single F-for-O substitution in an amorphous oxide with cation composition In:Ga:Zn = 2:3:1, O site, original bond lengths Ga–O 1.86 Å, Zn–O 2.05 Å, In–O 2.10 and 2.30 Å | DD-PBE0 (remark: a learned potential made the glass; not checked against measurements; one site in one model) | reaction energy for filling the oxygen vacancy with ½F<sub>2</sub> (charge state 0 → +1, Fermi level at the CBM, negative if favorable): -3.62 eV | reaction energy for filling the oxygen vacancy with ½F<sub>2</sub> (charge state +2 → +1, Fermi level at the CBM, negative if favorable): -3.80 eV
amorphous phase of In-Ga-Zn-O with 1:4:1 cation stoichiometry, O atom (bonded to 2 Ga and 2 Zn; 2.56 Å from the defect) at an O vacancy holding one H (charge +1; as H on metal; the missing O was bonded to 3 Ga; nearest metals Ga at 1.8 Å, Ga at 2.0 Å, Ga at 2.2 Å, Ga at 3.1 Å and Zn at 3.1 Å) | LAK on r2SCAN geometries (remark: such values missed their lab check; a learned potential made the glass) | ¹⁷O C_Q: -2.31 MHz
bixbyite indium oxide in No. 206, Mg<sub>In</sub>-V<sub>O</sub> pair, charge +2, spin 1/2, on the In site with 6 O at a mean 2.19 Å, about C1 symmetry, nucleus: In with 6 O at 2.15 to 2.26 Å, 2.26 Å from the atom with the most spin | HSE06 (remark: the isotropic part lacks core polarization) | ¹¹⁵In isotropic hyperfine constant: -59.0 MHz | anisotropic ¹¹⁵In hyperfine interaction constant b (A∥ = a + 2b): -1.84 MHz
the 180° domain wall on (10-10) in wurtzite AgI, the zigzag inversion boundary IDB* | PBEsol (remark: not checked against measurements) | domain wall formation energy (DWE): 3.3 mJ/m² | Peierls barrier of the domain wall per unit area: 84.3 mJ/m² | domain-to-domain polarization change, ΔP: 44.3 μC/cm2
cubic gallium arsenide, P<sub>Ga</sub> defect, defect charge +1, spin moment 1 μ<sub>B</sub>, 1×10²⁰ defects per cm³, phonon-electron scattering not included | PBEsol (partly with r2SCAN force constants) + T-matrix and Boltzmann transport (remark: the same calculation in r2SCAN missed its lab check on dopants that give free carriers; the defect's scattering is probably a little low; leaves out scattering by the defect's spin or reorientation; from a small supercell, whose images affect the defect strongly) | κ<sub>L</sub> (300 K, defect IFC perturbation only): 19.6 W/(m K)
vacant O site near the boundary between non-crystalline HfO<sub>2</sub> and non-crystalline In<sub>3</sub>GaZn<sub>2</sub>O<sub>8</sub>, 2.8 Å into the amorphous In3GaZn2O8 from interface 2, total charge +2, reaction: H in the O vacancy + H on a nearby anion → the vacancy + H2 | HISS (remark: one path at one site in one model; the reactants have a lower arrangement; not checked against measurements) | E<sub>a</sub> (forward): 0.71 eV | ΔE = E<sub>final</sub> − E<sub>initial</sub>: 0.56 eV
gas-phase reaction MoOF4 + HOSiH2OSiH2OH → MoO(OSiH2OSiH2OH)F3 + HF, second reactant: a molecular model of a pair of neighbouring silanols; surface modeled: silica | transition-state theory with Eckart tunneling on PBE0-D3(BJ)//ωB97X-D3(BJ) (remark: not checked against measurements; a proton relay through the neighboring OH wasn't searched, and can be far lower) | log10 k<sub>HPL</sub> at 100 °C (k in cm³/molecule/s): -16.4 | log10 k<sub>HPL</sub> at 200 °C (k in cm³/molecule/s): -16.3 | log10 k<sub>HPL</sub> at 300 °C (k in cm³/molecule/s): -16.2 | log10 k<sub>HPL</sub> at 400 °C (k in cm³/molecule/s): -16.1
alpha-Al2O3 in R-3c, Re on Al's site, charge +1, 3 unpaired electrons, no free-carrier scattering, 1e20 defects/cm³ | r2SCAN + T-matrix and Boltzmann transport (remark: this method missed its lab check on dopants that give free carriers; the defect's scattering is probably a little low; leaves out scattering by the defect's spin or reorientation; may not be converged in the phonon mesh) | κ<sub>lat</sub> perpendicular to c at 300 K: 25.5 W/(m K) | lattice contribution to the thermal conductivity in the c direction at 300 K: 26.4 W/(m K)
amorphous InGaZnO4 with 6.9 OH per nm², reaction O-H* + O-Zr(NEtMe)3* → (O)2Zr(NEtMe)2* + HNEtMe (later ligand exchange; following O-H* + Zr(NEtMe)4 → O-Zr(NEtMe)3* + HNEtMe; the grafted Zr is bonded to one O and one OH of the surface), 1.16 nm² cell | r2SCAN+rVV10 (remark: one patch of a glass that a learned potential made; the saddle covers only a later part of the step; the saddle may be that of another motion) | ZPE correction to the activation barrier, measured from the start of the path: 0.02 eV
EtCpH adsorbed on α-cristobalite SiO2(101) with 4.9 single silanols per nm², coverage 0.61 per nm², intact | r2SCAN+rVV10 | Bader charge on the adsorbate (net, positive for electron loss): 0.07 e | adsorption-induced vacuum level shift: -0.24 eV
AlH<sub>3</sub> on Mo(110) | rev-vdW-DF2 (remark: this method missed its lab check on binding energies; some starts fell apart, so it may be short-lived) | ΔG of adsorption at 200 °C and a pressure of 10 Pa, harmonic adsorbate model: -1.99 eV | ΔG of adsorption at 300 °C and a pressure of 10 Pa, harmonic adsorbate model: -1.76 eV | ΔG of adsorption at 400 °C and a pressure of 10 Pa, harmonic adsorbate model: -1.52 eV
ScSi in Cmcm, Si vacancy | r²SCAN (remark: it's magnetic in only some functionals) | ΔV<sub>rel</sub>, 192-site supercell: -2.2 Å3 | separation between the vacancy center and the closest silicon atom: 2.38 Å
Si<sub>0.5</sub>Ge<sub>0.5</sub>(100)-2×1 capped with one Cl per dimer atom, etch step (*Si)SiCl3 + HCl(g) → *SiH + SiCl4(g) (HCl breaking the last Si-Si back bond; once the site has reacted with 2 Cl2), in-plane supercell area: 1.22 nm2 | RPBE//r2SCAN+rVV10 (remark: not checked against measurements; includes the strain of a crowded layer; one random arrangement of the alloy; other bonds change too) | ΔE (separated reactants → separated products): -4.14 eV | energy of the adsorbed products relative to the separated reactants, before desorption: -3.96 eV | E<sub>des</sub>(product): -0.18 eV
PCl3 adsorbed on amorphous HfO2 with 6.7 OH per nm², coverage 0.84 per nm², intact | ωB97M-V//r2SCAN+rVV10 (remark: not checked against measurements; one small patch, and a learned potential made the glass) | adsorption energy, defined as E(adsorbate/surface) − E(surface) − E(free adsorbate): -0.87 eV
monoclinic ZrO<sub>2</sub>(-111), hydroxylated (4.5 bridging OH per nm²), reaction [C5H7O2]* + MoCl5 → Cl* + [C5H7O2]MoCl4* at a full inhibitor layer of acetylacetone (enol) (bound by Hacac + OH* → C5H7O2* + H2O; 3.0 per nm²), less one molecule per cell,, cell footprint 1.33 nm², gas pressure set to 10 Pa | transition-state theory on rev-vdW-DF2//r2SCAN+rVV10 (remark: not checked against measurements; no saddle was found; other bonds change too; the product can fall back, so it assumes a further step that takes 1 s; the products lie above the transition state; the reference layer relaxed to a lower form; with estimated vibrations) | log10(r<sub>net</sub> / s⁻¹) per site at 250 °C, competing reactions neglected: -15.7 | log10(r<sub>net</sub> / s⁻¹) per site at 400 °C, competing reactions neglected: -15.3 | log10(r<sub>net</sub> / s⁻¹) per site at 550 °C, competing reactions neglected: -15.1
Cu2O(100) with 5.6 bridging OH per nm² (a model of copper's native oxide), reaction C5H7O2* + H2 → Hacac + H* at a full inhibitor layer of acetylacetone (enol) (bound by Hacac + OH* → C5H7O2* + H2O; 2.8 per nm²), 1.43 nm² cell, gas at 10 Pa | transition-state theory on HSE06-D3(BJ)//r2SCAN+rVV10 (remark: r2SCAN+rVV10 missed its lab check on layers' densities and losses; a higher saddle may lie on the way) | log10(r<sub>net</sub> / s⁻¹) per site at 150 °C, competing reactions neglected: -8.7 | log10(r<sub>net</sub> / s⁻¹) per site at 250 °C, competing reactions neglected: -6.5 | log10(r<sub>net</sub> / s⁻¹) per site at 350 °C, competing reactions neglected: -5.0 | log10(r<sub>net</sub> / s⁻¹) per site at 450 °C, competing reactions neglected: -3.9